Calculated properties

Compound  Space group  Case  Method  Remark  Result
hexagonal BiPd  P6₃/mmc  single-crystalline, specularity parameter p = 0, average over crystal orientations  RPBE + a Boltzmann size-effect model  not checked against measurements; its bulk resistivity comes from a calculation that missed its lab check  square-wire resistivity at 295 K (5 nm wide) 34.8 μΩ cm; square-wire resistivity at 295 K (10 nm wide) 23.9 μΩ cm; square-wire resistivity at 295 K (20 nm wide) 18.5 μΩ cm; square-wire resistivity at 295 K (50 nm wide) 15.4 μΩ cm
hexagonal La2O3  P-3m1  vacancy of O, on the O site with 4 La neighbours at a mean 2.39 Å, net spin 0 μB at charge +2 and 1 μB at charge +1, in a metastable form at charge +1  r2SCAN  the host also self-traps holes; such barriers missed their lab check, and real ones can be far lower  classical capture barrier from the configuration-coordinate curves (hole capture at charge +1) 1.34 eV; Marcus capture barrier (hole capture at charge +1) 1.02 eV
interstitial Co in amorphous SiOCN containing 11% H  -  q = 0 e, averaged over the simulation cells  r²SCAN+rVV10 on r²SCAN geometries  not checked against measurements; the glass is a bond-switching model; a lower path may be missing  barrier to migrate 10 Å from its lowest site 2.40 eV
3C-SiC  -  nickel replacing carbon (Ni_C), neutral charge state  r2SCAN  -  distance from Ni to Si (the 2 nearest Si) 2.06 Å; stretching force constant between Ni and Si (the 2 nearest Si) 16.8 eV/Å²; distance from Ni to Si (the 3rd to 4th nearest Si) 2.13 Å; stretching force constant between Ni and Si (the 3rd to 4th nearest Si) 11.4 eV/Å²
silyl-transfer reaction HfCl₄ + Si₂H₆ → Hf(SiH₃)Cl₃ + SiH₃Cl in the gas phase  -  -  PBE0-D3(BJ)//ωB97X-D3(BJ)  not checked against measurements  activation enthalpy at 298 K (from separated reactants, singlet path) 138.7 kJ/mol
CaF2-type NiSi₂  -  boron–vacancy complex (B_Si–V_Si), most stable configuration on the diffusion path  RPBE  not checked against measurements  relaxation volume -20.2 Å³
single gas-phase pair of neutral Ba and Lu atoms  -  most stable electronic state found, E = 0 for the dissociated atoms  scalar-relativistic Hartree-Fock  not checked against measurements  interaction energy (0.4 Å apart) 8446.3 eV; interaction energy (0.45 Å apart) 5814.6 eV; interaction energy (0.5 Å apart) 4137.5 eV; interaction energy (0.6 Å apart) 2254.3 eV; interaction energy (0.7 Å apart) 1287.3 eV; interaction energy (0.8 Å apart) 766.8 eV
cubic AlRh  Pm3̄m  free-standing wire, 0.98 nm across and running along [110],, 24-atom Al₁₂Rh₁₂ repeat unit  PBEsol on rescaled r²SCAN geometries  -  density of states at the Fermi level 0.350 states/(eV atom)